Computed values

| compound | space group | system | functional | result | observed |
|---|---|---|---|---|---|
| ZnSiPAs | R3m | - | GGA-PBEsol | density of states at the Fermi level 0.284 states/eV per atom; mean Fermi velocity 4.506 10⁵ m/s | - |
| CoSBr | Pmmn | - | GGA-PBE | density of states at the Fermi level 0.267 states/eV per atom | - |
| MnNi$_{3}$ | Pm-3m | under biaxial strain of +1.6% in the (110) plane | LAK | density of states at the Fermi level 0.357 states/eV per atom; mean Fermi velocity 5.540 10⁵ m/s; spin polarisation near the Fermi level -23.86 %; largest spin moment on one atom 3.529 μB | unstrained MnNi3 (Pm-3m): ordered moment = 3.2 μB (for Mn, ordered alloy) |
| SnCuO$_{2}$ | Cm | - | optB88-vdW+U | density of states at the Fermi level 0.272 states/eV per atom | - |